Simulation summary

CCSD(T)//ωB97X-D3(BJ) run on the gas-phase dissociative ionization e⁻ + WCl2Br2 → WClBr2⁺ + Cl + 2 e⁻ (remark: not checked against measurements; a ground state's spin is unsure) finished: thermodynamic threshold energy at 0 K = 11.84 eV
CCSD(T)//ωB97X-D3(BJ) run on the gas-phase dissociative ionization e⁻ + VO(OH)3 → VO(OH)2 + OH⁺ + 2 e⁻ (remark: not checked against measurements; some of this molecule's thresholds have a large triples correction) finished: thermodynamic threshold energy at 0 K = 17.17 eV
PBE0-D3(BJ)//ωB97X-D3(BJ) run on I⁻ + CClBr2⁺ ion-pair channel of gas-phase CClBr2I under electron impact (remark: not checked against measurements) finished: thermodynamic threshold energy at 0 K = 6.48 eV
PBE0-D3(BJ)//ωB97X-D3(BJ) run on gas-phase electron–BClBr2 collision process yielding the BClBr⁺ fragment ion, a neutral Br atom and 2 free electrons (remark: not checked against measurements) finished: thermodynamic threshold energy at 0 K = 11.53 eV
ωB97M-V//ωB97X-D3(BJ) run on gas-phase dissociative ionization e⁻ + GeH2(NMe2)2 → GeH(NMe2)2 + H⁺ + 2 e⁻ (remark: not checked against measurements) finished: thermodynamic threshold energy at 0 K = 16.85 eV
B2GP-PLYP-D3(BJ)//ωB97X-D3(BJ) run on the gas-phase dissociative ionization e⁻ + GeMe2Br2 → GeMe2Br + Br⁺ + 2 e⁻ (remark: not checked against measurements) finished: thermodynamic threshold energy at 0 K = 15.31 eV
PBE0-D3(BJ)//ωB97X-D3(BJ) run on gas-phase dissociative ionization e⁻ + GeMe → Ge⁺ + CH3 + 2 e⁻ (remark: not checked against measurements) finished: thermodynamic threshold energy at 0 K = 10.42 eV
r2SCAN-D4//ωB97X-D3(BJ) run on electron-induced dipolar dissociation of gaseous TaCl(NH2) into TaCl⁺ and NH2⁻ (remark: not checked against measurements; a ground state's spin is unsure) finished: thermodynamic threshold energy at 0 K = 11.42 eV
ωB97M-V//ωB97X-D3(BJ) run on gas-phase electron–CCl2 collision process yielding the CCl⁺ fragment ion, a neutral Cl atom and 2 free electrons finished: thermodynamic threshold energy at 0 K = 12.14 eV
CCSD(T)//ωB97X-D3(BJ) run on the gas-phase dissociative ionization e⁻ + Nb(NtBu)H2 → Nb(NtBu)H + H⁺ + 2 e⁻ (remark: not checked against measurements; some of this molecule's thresholds have a large triples correction) finished: thermodynamic threshold energy at 0 K = 16.62 eV
PBE0-D3(BJ)//ωB97X-D3(BJ) run on gas-phase dissociative ionization e⁻ + GaEt2 → GaEt⁺ + C2H5 + 2 e⁻ (remark: not checked against measurements) finished: thermodynamic threshold energy at 0 K = 8.53 eV
PBE0-D3(BJ)//ωB97X-D3(BJ) run on gas-phase ion-pair formation e⁻ + BiPh2 → BiPh⁺ + Ph⁻ + e⁻ (remark: not checked against measurements) finished: thermodynamic threshold energy at 0 K = 8.52 eV